| Crystal | Symmetry | Theory | Formation energy from the elements [eV atom⁻¹] |
|---|---|---|---|
| Cs2SeS2 | Cmc2_1, orthorhombic | r²SCAN | -1.00 |